Computed values

[r2SCAN] AlTi8 in I4/mmm: density = 4.42 g cm⁻³, energy above the lowest-energy combination of other phases = 54 meV atom⁻¹, cohesive energy of the solid = 4.64 eV/atom, density of states at the Fermi energy = 1.03 per eV per atom
[r²SCAN+U] Ag2NiMnO4 in P2/c: density = 6.93 g cm⁻³, energy above the lowest-energy combination of other phases = -63 meV atom⁻¹